formula & symmetry & functional & modulus of rigidity [GPa] & Young's modulus E [GPa] \\
\hline
Zr$_4$CoAg & #123 & r2SCAN meta-GGA & 53 & 136 \\